Q: What does OFR2 give for ordered YHf0.5Ti1.5Ir2 [C222, No. 21] (+1.6% uniaxial deformation along [100])?
A: The DOS near EF (about ±0.2 eV) is 0.979 states/eV per atom, the energy relative to the unstrained structure is 1.882 meV/atom and the σ_uniaxial (tensile > 0) is 2.137 GPa.